Calculated properties

crystal	symmetry	method	result
Ni4Rh	I4/mmm	DFT (r2SCAN)	magnetic moment per atom 0.79 μ_B/atom
C18H13Cl2NO3	P-1, No. 2	hybrid DFT (HSE06)	computed band gap 3.61 eV
CeLi3S3	R-3, No. 148	DFT (r2SCAN)	cell volume per atom 20.8 Å^3/atom
Sn(SO4)2·2H2O	P2_1/c, No. 14	r2SCAN+rVV10	effective mass of electrons 0.86 m_0
TiMn3MgO8	P1, No. 1	r2SCAN+U	energy above the hull (EAH) 94 meV per atom; volumetric mass density 4.12 g/cm3
NbMnB	Pmma	DFT (r2SCAN)	formation energy per atom -0.49 eV atom⁻¹
InTlCd2La4	R-3m, No. 166	DFT (r2SCAN)	cell volume per atom 30.9 Å^3/atom
Fe6Al2B	P-62m	DFT (r2SCAN)	logarithmic derivative of the magnetic moment with respect to volume 0.67; incompressibility K 149 GPa
Y8Ge3BiTe4	R-3m, No. 166	r2SCAN+rVV10	shortest Y–Ge distance 2.90 Å; shortest Y–Bi distance 3.03 Å; shortest Y–Te distance 3.07 Å
VSbSe	C2/m, No. 12	r2SCAN+rVV10	electronic DOS at the Fermi energy 0.38 per eV per atom
Ni2SbTe	Pbcm, No. 57	DFT (r2SCAN)	formation energy per atom -0.20 eV atom⁻¹
Al2Ag2Y	I4/mmm, No. 139	DFT (r2SCAN)	L* 76; a* coordinate in CIELAB color space 9; b* 15; chroma in the CIE L*a*b* colour space 17
NiScBC	P4/nmm, No. 129	DFT (r2SCAN)	unscreened Drude plasma energy 2.88 eV; minimum Drude plasma frequency over polarization directions 2.59 eV; lowest bulk plasmon energy 12.26 eV; solar absorptance αs (opaque) 49 %; luminous transmittance T_lum for a 10 nm thin film 25 %; spectral extent of optical hyperbolicity 0.00 eV
Sn2AgTeS3	R-3m, No. 166	r2SCAN+rVV10	bulk modulus K 49 GPa
AlCsSi	P4/nmm, No. 129	r2SCAN+rVV10	principal EFG component Vzz at the Cs site 1.65 ×10²¹ V/m²; Cs quadrupolar asymmetry parameter ηQ 0.05; magnitude of the Cs quadrupole coupling constant 0.137 MHz; max. NQR freq. (Cs) 0.029 MHz; principal EFG component Vzz at the Al site -0.37 ×10²¹ V/m²; Al quadrupolar asymmetry parameter ηQ 0.00
C10H22Br2N4O2	P-1	r2SCAN+rVV10	electron density-of-states effective mass 7.3 m_0; effective DOS Nc (T = 300 K) 5e+20 cm^-3; energy separation to the next conduction band 0.09 eV; hole effective mass 20 m_0; hole density-of-states effective mass 15 m_0; effective density of states in the valence band at 300 K 1.5e+21 cm^-3